DFT results

[r²SCAN] SrLaIr2Ga2 in P-3m1, (11-20) surface, 6.4 Å film: DOS within ~0.2 eV of E_F = 0.581 states/eV per atom
[HSE06] cubic ZrIrCoZn in F4̄3m, (1 1 0) surface plane, 6.5 Å film (remark: doubtful: it includes the strain energy of another functional's geometry): surface energy σ = 2.33 J m⁻²
[HSEsol] trigonal HfTiSi in P31m: DOS within ~0.4 eV of E_F = 0.404 states/eV per atom
[HISS] tetragonal CaScAu₄ in P4/mmm, (1 1 0) surface plane, 10.1 Å film (remark: doubtful: it includes the strain energy of another functional's geometry): surface energy σ = 0.82 J m⁻²